Task: estimate the HSE06 on r2SCAN geometries result for an O atom (bonded to 2 In, 1 Ga and 1 Zn; 3.99 Å from the defect) at interstitial H (charge -1; as a hydroxyl; nearest metals Zn at 2.2 Å, Zn at 2.4 Å, In at 2.8 Å, Ga at 2.9 Å and Zn at 3.1 Å) in InGaZnO4 in the amorphous state (remark: such values missed their lab check; a learned potential made the glass; metals trap two of the electrons, and in HSE06 such forms are almost never as stable as charge +1; includes a lasting rearrangement of the glass).
Answer: quadrupole coupling C_Q of ¹⁷O -3.08 MHz